First-principles data

Q: What does PET-OMat-S (machine-learned potential) give for Li8Cu in C2/m (remark: without LO-TO splitting)?
A: The highest-frequency Γ mode without LO–TO splitting is 353 cm-1.